DFT results

With r2SCAN-D4//ωB97X-D3(BJ), we obtain for the gas-phase electron-impact dissociative ionization IrClBr3 + e⁻ → Br⁺ + IrClBr2 + 2e⁻ (remark: not checked against measurements; a ground state's spin is unsure) a thermochemical threshold energy at 0 K of 13.81 eV.
With RPBE, we obtain for a substitutional chromium impurity in hcp Ti (remark: the same calculation in PBEsol missed its lab check) a lowest principal value of the elastic dipole (positive if it expands the crystal) of -2.8 eV, a middle principal value of the elastic dipole (positive if it expands the crystal) of -2.0 eV and a highest principal value of the elastic dipole (positive if it expands the crystal) of -2.0 eV.
Calculations on an O atom (bonded to 2 Ga and 1 Zn; 3.53 Å from the defect) at interstitial H (charge -1; as a hydroxyl; nearest metals Zn at 2.4 Å, In at 2.7 Å, In at 2.8 Å, Ga at 2.8 Å and Ga at 3.0 Å) in In-Ga-Zn oxide (amorphous, 1:3:2 metal atomic ratio) with LAK on r2SCAN geometries (remark: such values missed their lab check; a learned potential made the glass; it may ionize in a larger cell; metals trap two of the electrons, and in HSE06 such forms are almost never as stable as charge +1; the sign means little, as η is near 1) yield a quadrupole coupling C_Q of ¹⁷O of 4.08 MHz.
With r2SCAN+rVV10, we obtain for adsorbed CH3 on an unsupported MoS2 monolayer (not dissociated, surface concentration 0.72E14 cm-2) (remark: not checked against measurements; the gap nearly closes, so it's sensitive to the cell and method) an adsorption energy (negative if bound) of -0.23 eV.
Calculations on rutile-type TiO2 ((111)-oriented film at 25% of the full misfit strain on RuO2, C2/m symmetry, axes of the ideal rutile cell, a ≤ b) with PBEsol on r2SCAN+rVV10 geometries (remark: this method missed its lab check; its symmetry isn't settled) yield an optical permittivity along a of 7.41, an optical permittivity along b of 7.41 and an optical permittivity along c of 8.81.
Calculations on the etch step *TiF + HF(g) → *TiF-F + H (on 1 OH) (HF splitting its H-F bond; once the site has reacted with 1 HF) on bare anatase TiO2(001) (simulation cell with a 1.28 nm² cross-section parallel to the surface) with r2SCAN+rVV10 yield a Bader charge of the reacting O atom at the transition state of -1.18 e, a Bader charge of the reacting Ti atom at the transition state of 2.35 e, a Bader charge of the reacting F atom at the transition state of -0.76 e and a Bader charge of the reacting H atom at the transition state of 0.74 e.
With optB88-vdW//r2SCAN+rVV10, we obtain for the reaction Zr(NMe2)4 → Zr(NMe2)3* + NMe2* (Zr(NMe2)4 = tetrakis(dimethylamido)zirconium) on bare TiN(100) slab (cell footprint 1.16 nm²) (remark: not checked against measurements) a reaction energy (from the separated reactants to the adsorbed products) of -2.36 eV.
Calculations on the reaction O-H* + HfCp(NMe2)3 → O-Hf(NMe2)3* + CpH (HfCp(NMe2)3 = (cyclopentadienyl)tris(dimethylamido)hafnium) on methylated amorphous SiO2 (a model of SiOCH), with 2.8 Si-CH3 and 1.4 OH per nm² (1.45 nm² cell) with r2SCAN+rVV10 (remark: not checked against measurements; one patch of a glass that a learned potential made; the gaseous product is hardly bound there; the slab may have a lower form) yield a reaction energy (from the separated reactants to the adsorbed products) of -0.49 eV.